SrAg3Sb2 (C2/m) | r2SCAN | highest zone-centre vibrational wavenumber excluding the longitudinal-optical (LO) shift 163 cm⁻¹